Computed values

| formula | symmetry | system | functional | avg. 1NN radial relaxation around the defect (+ outward, − inward) [angstrom] | maximum displacement of a host atom from its unrelaxed position [angstrom] |
|---|---|---|---|---|---|
| CoNi2Cu | I-4m2 | neutral copper-on-nickel antisite (site 1 of 2), cell size N_atoms = 36 | DFT-PBEsol | 0.013 | 0.031 |